L12 AgPt<sub>3</sub> (Pm-3m, cubic) | LAK | density of states within about 0.4 eV of the Fermi level 0.860 states/eV per atom
ordered SnSb<sub>0.25</sub>As<sub>0.75</sub> (Pm-3m, cubic) | SCAN (remark: doubtful) | density of states within about 0.4 eV of the Fermi level 0.359 states/eV per atom
NbV (Pm-3m, cubic) | BLYP | density of states within about 0.4 eV of the Fermi level 1.661 states/eV per atom | energy of mixing from V and Nb in the Im-3m structure 50.93 meV/atom
ScCo<sub>2</sub>Si<sub>2</sub> (I4/mmm, tetragonal) | PBEsol | density of states within about 0.4 eV of the Fermi level 0.553 states/eV per atom | shear modulus (Hill average) 97.49 GPa | Young's modulus (Hill average) 245.9 GPa | elastic constant C11 272.2 GPa | elastic constant C12 124.9 GPa | elastic constant C13 112.1 GPa
In (indium) (I4/mmm, tetragonal) | PBE | density of states within about 0.4 eV of the Fermi level 0.439 states/eV per atom
Ca<sub>3</sub>La (Pm-3m, cubic) | PBEsol (remark: doubtful) | density of states within about 0.4 eV of the Fermi level 1.742 states/eV per atom
ordered Ta<sub>0.25</sub>Nb<sub>0.75</sub> (Fm-3m, cubic) | PBEsol | density of states within about 0.4 eV of the Fermi level 1.331 states/eV per atom | highest zone-centre vibration of the computed cell 213.3 cm⁻¹ | energy of mixing from Nb and Ta in the Im-3m structure 0.035 meV/atom
AlB2-type yttrium diboride | revPBE | density of states within about 0.4 eV of the Fermi level 0.325 states/eV per atom
MgAuSb (F-43m, cubic) | PBEsol (remark: doubtful) | density of states within about 0.4 eV of the Fermi level 0.172 states/eV per atom
AgPd<sub>3</sub> (Pm-3m, cubic) | PBEsol | density of states within about 0.4 eV of the Fermi level 0.928 states/eV per atom | shear modulus (Hill average) 57.50 GPa | Young's modulus (Hill average) 155.9 GPa | highest zone-centre vibration of the computed cell 219.9 cm⁻¹ | Poisson's ratio (Hill average) 0.356 | longitudinal speed of sound in a polycrystal 4.660 km/s
B2 TiRu (Pm-3m, cubic) | revPBE | density of states within about 0.4 eV of the Fermi level 0.285 states/eV per atom
diamond-cubic germanium | PBEsol | density of states within about 0.4 eV of the Fermi level 0.040 states/eV per atom | shear modulus (Hill average) 47.95 GPa | Young's modulus (Hill average) 116.4 GPa | elastic constant C11 114.9 GPa | elastic constant C12 44.10 GPa | elastic constant C44 58.74 GPa [experimental value: shear modulus = 53.82 GPa (298 K, quasi-isotropic), Young's modulus = 133 GPa (polycrystal, 298 K), C11 = 128.35 GPa (single crystal, 298 K), C12 = 48 GPa (single crystal, 300 K), C44 = 67.1 GPa (single crystal, 298 K)]